At the r2SCAN level, the Ag-Al compound AgAl6 (R-3) shows a formation energy of 0.03 eV per atom.